| formula | case | functional | remark | shortest adsorbate-to-substrate Al–Co bond distance [angstrom] | nearest-neighbour distance from adsorbate Al to surface Al [angstrom] | shortest adsorbate-to-substrate H–Co bond distance [angstrom] | r(Al–C) within the adsorbate [angstrom] | r(Al–H) within the adsorbate [angstrom] |
|---|---|---|---|---|---|---|---|---|
| AlH(CH3)2 adsorbed on Al/Co-terminated CoAl(110) precovered with 6.6 CH3 per nm² | 0.91 nm² cell | rev-vdW-DF2 | the layer rearranges into a higher form than its reference, and a lower one may exist | 2.51 | 2.92 | 1.53 | 2.00 | 1.87 |